## Ta₃FeNi [Cmme, no. 67]
PBEsol+DMFT results
largest lasting moment of a d shell in the paramagnet: 1.242 μB
largest instantaneous moment of a d shell: 2.077 μB
mass enhancement of the quasiparticles: 2.357